crystal; space group; method; bulk elastic modulus [GPa]
PbCdBr4; P212121; r²SCAN+rVV10; 23
Mn-Al compound Mn₉Al; R-3m; r2SCAN meta-GGA; 82